{"compound": "Ta3Sb", "space_group": "Pm-3n", "method": "DFT-r2SCAN", "K0 [GPa]": 199}
{"compound": "Zr3Ni2PdAl3", "space_group": "P-62m", "method": "DFT-r2SCAN", "K0 [GPa]": 147}
{"compound": "BeB2Se4", "space_group": "I-42m", "method": "DFT-r2SCAN", "K0 [GPa]": 82}
{"compound": "YGeB", "space_group": "P-6m2", "method": "DFT-r2SCAN", "K0 [GPa]": 121}
{"compound": "GaNiLu", "space_group": "P-62m", "method": "DFT-r2SCAN", "K0 [GPa]": 112}
{"compound": "ZnAgBa3P3", "space_group": "P2_1/m", "method": "r²SCAN+rVV10", "K0 [GPa]": 48}
{"compound": "RhWB", "space_group": "Pnma", "method": "DFT-PBE", "K0 [GPa]": 314}
{"compound": "cotunnite-type ZrO2", "space_group": "Pnma", "method": "DFT-r2SCAN", "K0 [GPa]": 240, "observed": "bulk modulus 316 GPa (OII)"}
{"compound": "Bi2Ba3O7", "space_group": "I4/mmm", "method": "DFT-r2SCAN", "K0 [GPa]": 104}
{"compound": "Tl5Se2Br", "space_group": "I4/mcm", "method": "DFT-r2SCAN", "K0 [GPa]": 23}
{"compound": "Cd2BaP2", "space_group": "P-3m1", "method": "r²SCAN+rVV10", "K0 [GPa]": 59}
{"compound": "AgLuSi", "space_group": "P-62m", "method": "DFT-r2SCAN", "K0 [GPa]": 102}
{"compound": "Mo3W3K2Te6", "space_group": "P-6", "method": "r²SCAN+rVV10", "K0 [GPa]": 37}
{"compound": "ReTaB", "space_group": "P-62m", "method": "DFT-PBE", "K0 [GPa]": 310}
{"compound": "HfHgSe2", "space_group": "P-3m1", "method": "r²SCAN+rVV10", "K0 [GPa]": 29}
{"compound": "GaCs3Cl6", "space_group": "F-43m", "method": "DFT-r2SCAN", "K0 [GPa]": 15}
{"compound": "ReNF", "space_group": "Pmn2_1", "system": "non-spin-polarized", "method": "DFT-r2SCAN", "K0 [GPa]": 206}
{"compound": "Hg2CsBr5", "space_group": "P2_1/m", "method": "r²SCAN+rVV10", "K0 [GPa]": 16}
{"compound": "PtBaGe3", "space_group": "I4mm", "method": "DFT-r2SCAN", "K0 [GPa]": 84}
{"compound": "BaSbO2(OH)3", "space_group": "P-1", "method": "r²SCAN+rVV10", "K0 [GPa]": 54}
{"compound": "OsZrSi", "space_group": "P-62m", "method": "DFT-r2SCAN", "K0 [GPa]": 225}
{"compound": "FeGdC2", "space_group": "Amm2", "method": "DFT-r2SCAN", "K0 [GPa]": 150}
{"compound": "RbAlSi", "space_group": "P63/mmc", "method": "r²SCAN+rVV10", "K0 [GPa]": 36}
{"compound": "CrV2Si", "space_group": "P4_2/mmc", "method": "DFT-PBE", "K0 [GPa]": 212}